DFT results

Within WC, TiV3N in P4/mmm (remark: doubtful: it includes the strain energy of another functional's geometry) is found to have a mixing enthalpy with respect to Pm-3m Ti4N and Pm-3m V4N of -2.370 meV per atom.